DFT results

scalar-relativistic MP2 predicts that an isolated pair of neutral Ar and Se atoms (lowest electronic state found, relative to the separate atoms) (remark: not checked against measurements) has an interaction energy at a separation of 0.9 Å of 172.5 eV, an interaction energy at a separation of 1 Å of 115.0 eV, an interaction energy at a separation of 1.1 Å of 75.91 eV, an interaction energy at a separation of 1.2 Å of 49.69 eV, an interaction energy at a separation of 1.3 Å of 32.44 eV and an interaction energy at a separation of 1.4 Å of 21.20 eV.
HSE predicts that the interstitial N2 molecule in InGaZnO4 (amorphous, low density, 5.53 g/cm³) (relative to N2 gas with EF at the conduction band minimum, for a void-adjacent site whose q = 0 configuration is molecular N2 with neither N metal-bound) (remark: a learned potential made the glass; not checked against measurements; without dispersion; one site in one model) has a ΔEf (charge 0) of 0.12 eV.
transition-state theory on optB88-vdW//r2SCAN+rVV10 gives the reaction HfCp(NMe2)3 → C11H22HfN3* + H* (by C-H scission; HfCp(NMe2)3 = (cyclopentadienyl)tris(dimethylamido)hafnium) at a full inhibitor layer of pyridine (bound by pyridine → C5H4N* + ½ H2; 4.7 per nm²) on clean W(110) (1.48 nm² supercell, gas pressure 10 Pa) (remark: not checked against measurements; with estimated vibrations) an activation energy for reaction out of the adsorbed state from the Arrhenius equation at 250 °C of 3.00 eV, a log10 of the rate constant from the adsorbed state in s⁻¹ at 250 °C of -20.7 and a log10 of the reactive sticking coefficient at 250 °C of -32.4.
PBE0-D3(BJ)/SMD//B3LYP-D4 with 12 explicit outer waters gives the formation of [Fe(HCO3)(OH)(H2O)4]⁺ and H2O from [Fe(H2O)6]³⁺ and CO3²⁻ in aqueous solution (ligand, in any protonation state: carbonate) (remark: the same calculation in ωB97M-V/SMD missed its lab check; the method's mean absolute error on like measurements is 2.2 log units) a log stability constant (log₁₀ K) at 25 °C of 12.4.
a collision-limit estimate on CCSD(T)//PBE0-D3(BJ) gives the gas-phase reaction PbF3 → PbF2 + F (remark: not checked against measurements) an upper-bound log10 k(p→∞) at 200 °C, with k in s⁻¹ of 2.8, an upper-bound log10 k(p→∞) at 300 °C, with k in s⁻¹ of 5.1 and an upper-bound log10 k(p→∞) at 400 °C, with k in s⁻¹ of 6.8.
r2SCAN+rVV10//rev-vdW-DF2 predicts that surface decomposition of CH3CH2CH* to CH3CH2C* + H* on the Al termination of Al3Ti(110) (remark: the same calculation in rev-vdW-DF2 missed its lab check) has an activation barrier relative to the adsorbed reactant of 0.54 eV.
B3LYP-D4/C-PCM with no outer waters gives the [Sn(C6H4O2)(H2O)2] species in an aqueous medium (distorted seesaw, singlet, ligand bound by 2 phenolic O; ligand, in any protonation state: catecholate) a bond length from Sn to the ligand's phenolic O of 2.127 Å, a d_min(Sn–OH2) of 2.628 Å and a longest Sn–O(aqua) distance of 2.635 Å.
r²SCAN gives an O vacancy holding one H (charge 0; as H on metal; the missing O was bonded to 3 Ga; nearest metals Ga at 1.5 Å, Ga at 1.8 Å, Ga at 2.1 Å, Ga at 3.2 Å and Ga at 3.7 Å) in amorphous Ga-Zn-O with Ga:Zn = 5:1 (remark: not checked against measurements; a learned potential made the glass; this form is never the stable one in HSE06) a root-mean-square width of the entire electron spin resonance spectrum arising from indium, gallium and hydrogen hyperfine interactions of 71.6 mT, an overall ESR hyperfine broadening from In, Ga and H nuclei (standard deviation σ, single dominant nucleus excluded) of 31.7 mT and a normalized participation ratio of the spin density (~170-atom cell) of 0.044.
DD-r2SCAN gives interstitial F in monoclinic ZrO2 (P21/c) (net spin 2 μB at charge +1 and 1 μB at charge 0, in a metastable form at charge +1) (remark: the same atoms are lower as another defect; the host itself traps this carrier about as well) a donor level (+1/0) above Ev of 0.66 eV and a donor level (+1/0) below Ec of 5.35 eV.
CCSD(T)//ωB97X-D3(BJ) predicts that electron-impact dissociative attachment of ZrOI gas forming ZrO and I⁻ (remark: not checked against measurements; some of this molecule's thresholds have a large triples correction; a ground state's spin is unsure) has a thermodynamic threshold (T = 0 K) of 0.33 eV.
r2SCAN ΔSCF predicts that an O atom (neighbours Zn at 1.98 Å (which has 3 O), Zn at 2.09 Å (5 O), In at 2.20 Å (6 O), In at 2.23 Å (5 O); 2.45 Å from the defect) at an O vacancy (charge 0; the missing O was bonded to 3 In and 1 Zn; nearest metals In at 1.7 Å, Zn at 1.8 Å, In at 2.2 Å, In at 3.0 Å and In at 3.3 Å) in amorphous In-Zn oxide (In:Zn = 2:1) (remark: not checked against measurements; a learned potential made the glass; it may ionize in a larger cell) has a ΔBE(O 1s) relative to the O mean in the defect-free film of -0.15 eV.
RPBE//r2SCAN+rVV10 predicts that the reaction Ru(CO)* + CO(g) → Ru(CO)2* at the added Ru atom (originally bonded to 3 Ru) on Ru(0001) carrying one adatom (1.57 nm² surface cell) (remark: not checked against measurements; a state may be metastable; its electronic state is in doubt) has a reaction energy of the ligand's uptake of -1.58 eV.
rev-vdW-DF2//r2SCAN+rVV10 gives the reaction SiCl4(g) → SiCl3* + Cl* (dissociative adsorption) at the two atoms of one dimer (bare Si and bare Si) on otherwise H-covered Si(001)-2×1 (2.36 nm² cell) (remark: not checked against measurements) a precursor-state adsorption energy before reaction (negative = bound) of -0.39 eV and a reaction energy from separated reactants to product of -2.47 eV.
ωB97M-V//ωB97X-D3(BJ) gives the gas-phase dissociative electron attachment e⁻ + Ta(NtBu)Br2 → TaBr2 + NtBu⁻ (remark: not checked against measurements; a ground state's spin is unsure) a thermodynamic threshold (T = 0 K) of 5.89 eV.
LDA + Kubo-Greenwood on PBEsol geometries gives randomly placed Al atoms on Ir sites in Ir (Fm-3m) (12.0 per 100 lattice sites, atoms at rest, averaged over directions) (remark: not checked against measurements; spin-orbit coupling, which is left out, would probably raise it) a ρ0 of 50.6 μΩ-cm and a ratio of residual resistivity ρ0 to defect content of 4.2 μΩ cm per % of sites.
HSE gives the V_{Ti} defect in anatase titanium dioxide (charge -3, spin 1/2, about C2v symmetry, nucleus: O with 3 Ti at 1.94 to 1.99 Å, 2.66 Å from the atom with the most spin, mean of 4 alike) (remark: this charge is never the stable one) a PAW-sphere p spin population of the atom of 0.037 electrons.